Q: What does harmonic transition-state theory on r²SCAN+rVV10//rev-vdW-DF2 give for the dissociation of adsorbed PH into adsorbed H and P on Al-terminated NiAl(100) (remark: the same calculation in rev-vdW-DF2 missed its lab check on barriers)?
A: The log10 k_fwd (s⁻¹) at 200 °C is 4.0, the log10 k_fwd (s⁻¹) at 300 °C is 5.6, the log10 k_fwd (s⁻¹) at 400 °C is 6.7 and the log10 k_b (s⁻¹ per site, unit coverages) at 300 °C is -0.3.

Task: estimate the LAK on r²SCAN geometries result for Zn2SnO4 (P4122) with Sb on 6.25% of the Sn sites (7.7×10²⁰ cm⁻³) (periodic array of neutral dopants, at the undoped r2SCAN lattice, no spin-orbit coupling) (remark: not checked against measurements).
Answer: E_F − E_C 0.935 eV

Task: estimate the r2SCAN meta-GGA result for an O atom (bonded to 4 In; 3.86 Å from the defect) at interstitial H (charge -1; as a hydroxyl; nearest metals Zn at 2.4 Å, In at 2.6 Å, In at 2.7 Å, Zn at 2.8 Å and In at 2.9 Å) in amorphous In-Zn-O with In:Zn = 2:1 (remark: such values missed their lab check; a learned potential made the glass; it may ionize in a larger cell; metals trap two of the electrons, and in HSE06 such forms are almost never as stable as charge +1; includes a lasting rearrangement of the glass).
Answer: ¹⁷O quadrupolar coupling constant C_Q -2.94 MHz and electric-field-gradient (EFG) asymmetry η 0.18

Q: What does G0W0@ωB97X-D3(BJ)//ωB97X-D3(BJ) give for gaseous C2F5CH=CH2 (name: 3,3,4,4,4-pentafluoro-1-butene) (remark: not checked against measurements)?
A: The IE of occupied level 12, numbered from the top with degenerate levels merged is 20.3 eV, the IE of occupied level 13, numbered from the top with degenerate levels merged is 20.9 eV, the IE of occupied level 14, numbered from the top with degenerate levels merged is 20.9 eV, the IE of occupied level 15, numbered from the top with degenerate levels merged is 21.2 eV, the IE of occupied level 16, numbered from the top with degenerate levels merged is 23.0 eV and the IE of occupied level 17, numbered from the top with degenerate levels merged is 25.1 eV.

Q: What does BEEF-vdW on rev-vdW-DF2 geometries give for an ordered monolayer of the amine C6H7N (R-NH2 → RNH2*, R = phenyl) on bare GaN(10-10) (4.06 molecules per nm², 2 per cell) (remark: this kind of calculation missed its lab check; such changes were mostly too negative; protons moved, so the layer isn't quite the equation's product)?
A: The change in work function after coating, taken as the vacuum-level step with band bending neglected is -0.62 eV.

Task: estimate the HSE06 on r²SCAN geometries result for an O atom (bonded to 3 Zn; to 4 Zn without the defect; 3.89 Å from the defect) at interstitial H (charge +1; as a hydroxyl; nearest metals Zn at 2.2 Å, Zn at 2.3 Å, Zn at 2.4 Å, Zn at 2.5 Å and Zn at 2.6 Å) in amorphous In-Zn-O with In:Zn = 1:5 (remark: such values missed their lab check; a learned potential made the glass).
Answer: ¹⁷O quadrupolar coupling constant C_Q 3.40 MHz

Task: estimate the ωB97M-V/SMD//B3LYP-D4 with no outer waters result for the reaction [CrO₂(OH)₂] + H₃PO₄ ⇌ [CrO₃(H₃PO₄)] + H₂O in aqueous solution (ligand, in any protonation state: phosphate) (remark: not checked against measurements, and ωB97M-V/SMD's mean absolute error on binding constants is 9.3 log units).
Answer: log10 equilibrium constant (25 °C) -1.3 and ΔG°_rxn(25 °C) 7.1 kJ mol⁻¹

Q: What does r²SCAN+rVV10 give for the etch step CH2F2(g) → CH2F (on 1 Si) + F (on 1 Si) (CH2F2 breaking its C-F bond) on bare Si(111), with adatoms and rest atoms (2×2) (1.54 nm² cell)?
A: The difference in zero-point energy between the transition state and the adsorbed state (TS minus adsorbed) is -0.03 eV, the ZPE correction to E_TS (referenced to separated reactants) is -0.02 eV, the ΔZPE of adsorption before reaction is 0.02 eV and the zero-point energy correction to the reaction energy, from separated reactants to product is 0.02 eV.

Task: estimate the r²SCAN+rVV10 result for Ca- and W-codoped o-HfO₂ (Pca2₁), Ca at 3.12% and W at 3.12% of the cation sublattice (stress-free, one Hf₃₀CaWO₆₄ SQS, homogeneous ferroelectric reversal along the tetragonal-mediated path) (remark: this method missed its lab check; probably an upper bound; real films switch at far lower fields).
Answer: ideal coercive field from the steepest point of the switching energy profile, forward 15.5 MV/cm and theoretical intrinsic coercivity from the steepest slope of the polarization-reversal path, backward 14.0 MV/cm

Task: estimate the DD-PBE0 on HSE06 geometries result for Ba on Hf's site next to Ti on Hf's site in monoclinic HfO2 [P21/c] (charge -1, spin 1/2, about C1 symmetry, nucleus: Ti with 6 O at 1.85 to 2.18 Å, part of the defect, 2.97 Å from the atom with the most spin) (remark: this charge is never the stable one).
Answer: Voronoi atomic spin population ρ -0.005 electrons

Q: What does rev-vdW-DF2 give for cyclo[C(CH3)N(CH3)SiHN(CH3)] adsorbed on Ni/Si-terminated NiSi(010) (axes b < a < c)?
A: The longest C–N bond in the adsorbed species is 1.55 Å, the longest N–Si bond in the adsorbed species is 1.99 Å and the Si–H bond distance in the adsorbate is 1.51 Å.

Q: What does HISS + one-dimensional multiphonon theory with HSE06 coupling give for Ir(Al) in w-aluminum nitride (total magnetization (μB): 1 for q = -3, 0 for q = -4) (remark: an unsure charge correction; the repulsion is overstated; such values missed their lab check badly, and real capture can be far faster)?
A: The direct multiphonon electron capture cross-section at 300 K, charge state -3 is 1.1e-21 cm².

Q: What does DD-RSH-CAM give for Mo on Al's site in luzonite Ga3AlAs4 [P-43m] (an ordered alloy)?
A: The photoluminescence linewidth at 300 K for recombination of a conduction-band electron with the defect in charge state +1 is 0.25 eV.

Task: estimate the r²SCAN+rVV10 result for a single Mo adatom at a close-packed step of Al(100) (remark: a lower site may have been missed; the adatom is metastable, as it's lower once it enters or rearranges the surface; functionals disagree on its spin).
Answer: distance to the nearest Al atom at the step's foot 2.53 Å and unsigned Hirshfeld atomic spin moment at the foot of the step 1.77 μB

Q: What does r²SCAN+rVV10//rev-vdW-DF2 give for the reaction Ir(EtCp)(CO)2* + O* → Ir(cyclo[C(CHCH3)CHCHCHCH])(CO)2* + OH* on Ir(111) precovered with 7.4 O per nm² (slab cell with a surface area of 1.61 nm²) (remark: the same calculation in rev-vdW-DF2 missed its lab check on clean surfaces' barriers; the clean surface's cell may differ in width)?
A: The TS energy shift, covered minus clean surface, gas-referenced is 2.26 eV.

Task: estimate the r²SCAN on r²SCAN+rVV10 geometries result for the reaction Si-O + HCl → Si-Cl + H-O of one molecule with one Si-O bond in amorphous SiO2 of ordinary density, built by bond switching (at one 1.61 Å bond picked as typical, with the attacked Si bonded to 4 O, and the leaving O to 2 Si at an angle of 146° to the bond) (remark: barely checked against measurements; the glass is a bond-switching model; probably about 0.2 eV too low, to judge by coupled cluster on molecules; the attacked bond doesn't fully break).
Answer: TS energy (relative to the isolated molecule and bare glass) 2.08 eV and energy barrier relative to the most stable pre-reaction complex at the bond 1.11 eV

Q: What does r2SCAN meta-GGA give for H migration by the interstitial mechanism in HfB2 [P6/mmm] (at the highest saddle for diffusion within the (001) plane, H next to 2 B)?
A: The lower H vibrational frequency ħω normal to the jump path in a rigid host lattice is 202 meV and the higher vibrational energy ħω of H perpendicular to the migration path (host atoms fixed) is 256 meV.

Task: estimate the DD-r²SCAN result for C on O's site in monoclinic ZrO2 [P21/c] (on the O site with 3 Zr neighbours at a mean 2.09 Å, net spin 1 μB at charge +3 and 2 μB at charge +2) (remark: it has rearranged away from the named sites; one charge is never the lowest (negative U); the spin is unsure; the carrier changes its orbital on the way; one vibration describes it poorly; from an extrapolated curve; such barriers missed their lab check, and real ones can be far lower).
Answer: non-radiative electron-capture barrier by Marcus theory, starting from charge state +3 0.00 eV

Q: What does r²SCAN+rVV10 give for Mg_2 adsorbed on pristine β-Si₃N₄(0001) (best structure from the search, no reaction with the substrate) (remark: this method missed its lab check; the intact adatom is only metastable; the surface is metastable, as it has a lower form)?
A: The binding energy per atom relative to isolated adatoms (positive = bound) is -0.12 eV and the adatom detachment energy (one atom, final state an isolated adatom) is -0.23 eV.

Q: What does r²SCAN+rVV10 give for the reaction SiH2CH3* → SiH(CH3)* + H* (decomposition of an adsorbed fragment; the group's H moves to a surface Ge atom that is bonded to its site, and its Si atom bonds to a surface Ge atom that is bonded to its site) at neighbouring atoms of two dimers in one row (Ge-SiH2CH3 and Ge-H) on otherwise clean Ge(001)-2×1 (2.56 nm² cell) (remark: a state with two lone dangling bonds may have a lower, spin-polarized form; the reference surface relaxed to a lower form)?
A: The ΔE_ZPE of the reaction is -0.02 eV.

Task: estimate the CCSD(T)//ωB97X-D3(BJ) result for the gas-phase oxygen transfer Pt(CH3)2(CO) + N2O → PtO(CH3)2(CO) + N2 (remark: the same calculation in ωB97M-V missed its lab check on activation energies; a lower saddle may exist; a far lower saddle may exist; its basis overbinds saddles with such heavy atoms, so the barrier is probably too low).
Answer: ΔH‡ (298 K, singlet path, vs. separated reactants) 116.6 kJ mol⁻¹

Task: estimate the ωB97M-V//ωB97X-D3(BJ) result for the gas-phase dissociative ionization e⁻ + Nb(SiMe3)F4 → NbF4⁺ + SiMe3 + 2 e⁻ (remark: not checked against measurements).
Answer: thermodynamic threshold (T = 0 K) 10.29 eV

Task: estimate the HSE06 ΔSCF on r²SCAN geometries result for an O atom (neighbours Zn at 1.93 Å (which has 4 O), Zn at 1.96 Å (4 O), Zn at 1.99 Å (4 O), Zn at 2.04 Å (4 O)) in non-crystalline In–Ga–Zn oxide with [In]:[Ga]:[Zn] = 1:3:6 (sample 6, generated by quenching, no defect introduced) (remark: not checked against measurements; a learned potential made the glass).
Answer: O 1s core-level binding energy shift relative to the O average in the defect-free film 0.08 eV

Task: estimate the HSE06 on r²SCAN geometries result for an O atom (bonded to 3 In and 1 Ga; 1.85 Å from the defect) at interstitial H (charge -1; as a hydroxyl; nearest metals Ga at 2.4 Å, Ga at 2.5 Å, In at 2.6 Å, In at 2.7 Å and Zn at 3.2 Å) in non-crystalline In–Ga–Zn oxide with [In]:[Ga]:[Zn] = 3:1:2 (remark: such values missed their lab check; a learned potential made the glass; it may ionize in a larger cell; metals trap two of the electrons, and in HSE06 such forms are almost never as stable as charge +1).
Answer: ¹⁷O quadrupolar coupling constant C_Q 2.47 MHz

Task: estimate the r²SCAN+rVV10 on rev-vdW-DF2 geometries result for an ordered monolayer of the phosphonic acid C18H39O3P (R-PO(OH)2 → RPO3* + H2, R = octadecyl) on pristine Pt(111) (grafting density 5 molecules/nm², 1 per simulation cell) (remark: this kind of calculation missed its lab check; such changes were mostly too negative).
Answer: ΔΦ -1.65 eV

Q: What does rev-vdW-DF2 give for the Sn_n cluster (n = 4) adsorbed on a 1T-phase SnS₂ monolayer (unreacted with the surface) (remark: the same calculation in r2SCAN+rVV10 missed its lab check)?
A: The E(heaped or upright) − E(flat-lying) is 0.41 eV.

Q: What does LAK on r²SCAN geometries give for an O atom (bonded to 1 Ga and 3 Zn; 3.96 Å from the defect) at an O vacancy holding one H (charge -1; as H on metal; the missing O was bonded to 2 Ga and 1 Zn; nearest metals Ga at 1.8 Å, Ga at 1.8 Å, Zn at 2.4 Å, Zn at 3.0 Å and Zn at 3.3 Å) in amorphous Ga-Zn-O with Ga:Zn = 1:1 (remark: such values missed their lab check; a learned potential made the glass; metals trap two of the electrons)?
A: The ¹⁷O quadrupolar coupling constant C_Q is 2.48 MHz.

Task: estimate the DD-PBE0 on HSE06 geometries result for the (F(O)–Si(Hf)) defect complex in tetragonal hafnium orthosilicate [I4₁/amd, No. 141] (charge +2, spin 1/2, about C1 symmetry, nucleus: Si with 4 O at 1.57 to 1.67 Å, 1.67 Å from the atom with the most spin) (remark: the isotropic part lacks core polarization).
Answer: ²⁹Si Fermi contact term 28.6 MHz and anisotropic part b of the silicon-29 hyperfine interaction (where A∥ = a + 2b) -0.77 MHz

Task: estimate the RPBE ΔSCF on r²SCAN+rVV10 geometries result for a C atom (bonded to N and 5 Ta of the surface) of reacted CF (split into C (on N and Ta) and F (on Ta)) on adsorbate-free cubic-phase TaN(100) with structural distortion (coverage 0.65 × 10¹⁴ cm⁻²) (remark: not checked against measurements; the thin slab distorts; the surface is metastable, as it has a lower form; the slab is probably too thin, so it may be 0.4 eV off; other products may be lower).
Answer: E_B(C 1s) + Φ(adsorbate-free surface) − E_B(C 1s of C bonded to 4 H in gas-phase CH₄) -3.45 eV

Task: estimate the HSE06 + one-dimensional multiphonon theory result for N(O) in rutile germania [P4₂/mnm, No. 136] (total magnetization (μB): 1 for q = 0, 0 for q = -1) (remark: other routes probably dominate; depends on where the coupling is taken; such values missed their lab check badly, and real capture can be far faster).
Answer: direct multiphonon electron capture cross-section at 300 K, charge state 0 6.7e-18 cm², direct multiphonon electron capture cross-section at 150 K, charge state 0 8.7e-18 cm², direct multiphonon electron capture cross-section at 450 K, charge state 0 5.9e-18 cm², C_n (300 K, direct multiphonon capture, defect charge q = 0 before capture) 1.5e-10 cm³/s and thermal activation energy of σ_n near 300 K, electron capture at q = 0 -0.01 eV

Q: What does PBE0-D3(BJ)//ωB97X-D3(BJ) give for the gas-phase dissociative ionization e⁻ + Zr(NHtBu)(OMe)3 → Zr(NHtBu)(OMe)2⁺ (rearranged) + OCH3 + 2 e⁻ (remark: not checked against measurements)?
A: The thermodynamic threshold (T = 0 K) is 10.18 eV.

Task: estimate the r2SCAN meta-GGA result for the H-O pair (interstitial H and interstitial O) in RuAl [Pm-3m] (CsCl type structure, 108-site supercell, 2.65 Å apart, sharing 1 host neighbour, H beside 2 Ru and 2 Al, O beside 2 Al and 2 Ru) (remark: not checked against measurements).
Answer: E_bind (> 0 attractive, < 0 repulsive) -0.030 eV